Simulation summary

| crystal | space group | system | method | electron work function [eV] |
|---|---|---|---|---|
| Y12Ni6Pb | Im-3 | (321) surface | DFT (r2SCAN) | 3.24 |